First-principles data

Compound, Space group, Case, Functional, Result
Sr3Pd3Si, P-1, -, AM05, density of states within about 0.4 eV of the Fermi energy 0.468 states/eV per atom
Sc2RhGa8, Cmmm, "substitutional Hf impurity at the Sc site, 1 out of 6", HSE, density of states within about 0.4 eV of the Fermi energy 0.262 states/eV per atom
Sc5Si3, I4/mcm, -, r²SCAN+rVV10, density of states within about 0.4 eV of the Fermi energy 0.897 states/eV per atom
CaRhAl5, P4/mmm, "substitutional Zr impurity at the Ca site, 1 out of 4", WC, density of states within about 0.4 eV of the Fermi energy 0.298 states/eV per atom
Y2Rh3Sn5, Cmc2_1, "substitutional Cd impurity at the Sn site (site 2 of 5), 5% Cd doping", GGA-PBEsol, density of states within about 0.4 eV of the Fermi energy 0.451 states/eV per atom
PtPd4Bi, C2/m, -, GGA-PBEsol, density of states within about 0.4 eV of the Fermi energy 0.782 states/eV per atom
δ-Cr, -, -, BEEF-vdW, density of states within about 0.4 eV of the Fermi energy 0.893 states/eV per atom
Mg2Y2Cu, C2/c, "neutral Y monovacancy, 30-atom simulation cell", GGA-PBEsol, density of states within about 0.4 eV of the Fermi energy 0.861 states/eV per atom
V5P3, P6_3/mcm, "neutral vanadium self-interstitial, 32-atom simulation cell", HSEsol, density of states within about 0.4 eV of the Fermi energy 0.555 states/eV per atom
L12 Fe3Ga, Pm-3m, "W substituting for Ga, 1 in 8", MS-PBEl, density of states within about 0.4 eV of the Fermi energy 0.562 states/eV per atom; spin polarisation near the Fermi level -42.34 %; total spin moment m_s of the cell 54.16 Bohr magnetons; largest local magnetic moment (spin contribution) 2.381 Bohr magnetons
Co3BSn, Pm-3m, -, GGA-PBEsol, density of states within about 0.4 eV of the Fermi energy 0.796 states/eV per atom
RhPt4Pd7, P-3m1, "Au substituting for Pt (site 2 of 2), 8.33% Au", r²SCAN+SOC, density of states within about 0.4 eV of the Fermi energy 1.521 states/eV per atom